Crystal & System & Theory & Remark & Result \\
\hline
pristine Ir(111) slab & band of the bend of IrH bonded to 9 Ir and Si (the lower in wavenumber of 2 such; one mode per cell) at the reacting site after the step SiH3* → SiH2* + H* (earlier: SiH4 dissociates at its bond to H), 1.0 nm² cell & rev-vdW-DF2 & such values missed their lab check in r2SCAN+rVV10; one H had left the Si atom beforehand, which the equation doesn't show; the product may have lower forms & harmonic vibrational frequency 321 1/cm \\
amorphous InGaZnO4 with 6.9 OH per nm² & band of the symmetric Sn-C stretch of CH3 bonded to Sn (one mode per cell) at the reacting site before the step O-SnMe3* + H2O → O-SnMe2(OH)* + CH4 (earlier: SnMe4 binds at O-H and loses Me as CH4), 1.2 nm² cell & rev-vdW-DF2 & such values missed their lab check in r2SCAN+rVV10; one small patch, and a learned potential made the glass & harmonic vibrational frequency 477 1/cm \\
Q³ α-cristobalite SiO$_2$(101) surface (4.9 SiOH nm⁻²) & band of the O-H stretch of weakly hydrogen-bonded OH bonded to Si (the higher in wavenumber of 2 such; 4 modes per cell), 1.6 nm² cell & DFT-PBEsol & such values missed their lab check in r2SCAN+rVV10 & intensity-weighted mean harmonic frequency 3592 1/cm \\
hydroxyl-terminated monoclinic HfO$_2$($\bar{1}$11) with 2.3 terminal and 2.3 bridged OH per nm² & band of the symmetric C-O stretch of O bonded to C and Hf (mixed with the C-C stretch of C bonded to C and two O; one mode per cell) at the reacting site after the step OH* + CF3COOH → O2CCF3* + H2O, 1.3 nm² cell & rev-vdW-DF2 & such values missed their lab check in r2SCAN+rVV10; the product may have lower forms & harmonic vibrational frequency 1411 1/cm \\
β-Si3N4(0001) with 6.0 NH2 and 6.0 NH per nm² & band of the free N-H stretch of weakly hydrogen-bonded NH2 bonded to Si (one mode per cell) at the reacting site before the step N-HfCl2(NH2)* + NH3 → N-HfCl(NH2)2* + HCl (earlier: HfCl4 binds at N-H and loses Cl as HCl, then NH3 replaces the grafted group's Cl with NH2, releasing HCl), 1.5 nm² cell & rev-vdW-DF2 & such values missed their lab check in r2SCAN+rVV10 & harmonic vibrational frequency 3443 1/cm \\
pristine Co(0001) slab & band of the C-H stretch of CH bonded to two C and Co (2 modes per cell) at the reacting site after the step aniline → NHPh* + H* (aniline dissociates at a bond to H), 0.8 nm² cell & r²SCAN+rVV10 & such values missed their lab check in r2SCAN+rVV10; the product may have lower forms & intensity-weighted mean harmonic frequency 3159 1/cm; anharmonic wavenumber ν̃_anh (Morse approximation) 3028 1/cm; harmonic frequency of the deuterated isotopologue (D replacing H) 2332 1/cm \\
hydroxylated hexagonal La2O3(0001), with 10.0 OH per nm² & band of the bend of OH bonded to Hf and La (mixed with the bend of OH bonded to three La; one mode per cell) at the reacting site after the step O-H* + O-HfCl3* → (O)2HfCl2* + HCl (earlier: HfCl4 binds at O-H and loses Cl as HCl), 1.2 nm² cell & DFT-PBEsol & such values missed their lab check in r2SCAN+rVV10; one of several forms of this termination; the product may have lower forms & harmonic vibrational frequency 684 1/cm \\
Si(100)-(2×1), with one H on each dimer atom & band of the O-C stretch of CH3 bonded to O (the lower in wavenumber of 2 such; one mode per cell) at the reacting site after the step Si-H* + Hf(OMe)4 → Si-Hf(OMe)3* + MeOH, 1.2 nm² cell & rev-vdW-DF2 & the product may have lower forms & harmonic vibrational frequency 1130 1/cm \\